- pristine copper (111) substrate, surface Cu atom (bonded to 9 Cu, and to O of the adsorbate; 0.1 Å above the adsorbate-free surface's top heavy atom; one of 2 alike) beside the adsorbed product of the step Cu(acac)2 → Cu(acac)* + acac*, coverage 1.14 per nm²: r2SCAN+rVV10 (remark: the product may have lower forms) shortest bond length Cu-Cu 2.52 Å, longest bond length Cu-Cu 2.58 Å, bond length Cu-O (to the adsorbate) 2.03 Å